Simulation summary

- bixbyite indium(III) oxide, (V<sub>In</sub> + V<sub>O</sub>) complex, net charge 0, electron spin 1/2, host In site with 6 bonds to O averaging 2.19 Å, symmetry close to C1: DD-PBE0 on HSE06 geometries (remark: this charge is never the stable one) total indium spin population -0.02 electrons, total oxygen spin population 1.02 electrons